Computed values

hexagonal Pd2Ge (space group P-62m)
functional: r2SCAN
volumetric mass density: 10.52 g/cm³
mean nearest-neighbour distance: 2.533 Å
a-axis lattice constant: 6.708 Å
cell parameter along the c axis: 3.470 Å
mean nearest-neighbour (NN) distance of palladium for a coordination number of 10: 2.758 Å
experiment: density = 10.69 g/cm³ (Fe2P type, X-ray density), a = 6.712, c = 3.408 Å (Fe2P type)

Al<sub>4</sub>NAsSb<sub>2</sub> (space group R3m, no. 160)
functional: HSE06
mean density of states in a window of roughly ±0.2 eV centred on E<sub>F</sub>: 0.073 states/eV per atom

NiTiSi<sub>4</sub> (space group P4/mmm, no. 123), (100) plane strained biaxially by +1.6%, remaining dimensions unchanged
functional: r2SCAN
mean nearest-neighbour distance: 2.414 Å
smallest first-neighbour distance of nickel: 2.362 Å
longest Ni bond length in the first coordination shell: 2.371 Å

TiHf<sub>4</sub>Sc (space group Amm2, no. 38)
functional: r2SCAN
mean nearest-neighbour (NN) distance of hafnium for a coordination number of 12: 3.133 Å